DFT results

We ran r2SCAN+U linear response on NiPmO3 (space group Pnma, #62) (transition: Curie) and found that its linear-response mean-field estimate of the Curie point is 767 K, its Weiss constant θ from linear-response Jij is 562 K, its spin-wave bandwidth (linear response) is 906 meV and its magnon stiffness (linear response) is 642 meV Å².
We ran PBE linear response, mean field on RuMn2P2 (space group P4_2/nmc, #137) (transition: Curie) and found that its linear-response mean-field estimate of the Curie point is 1265 K.
We ran r2SCAN linear response on Co3MnC (space group Pm-3m, #221) (transition: Curie) and found that its linear-response mean-field estimate of the Curie point is 1174 K, its Weiss constant θ from linear-response Jij is 1024 K, its spin-wave bandwidth (linear response) is 554 meV and its magnon stiffness (linear response) is 392 meV Å².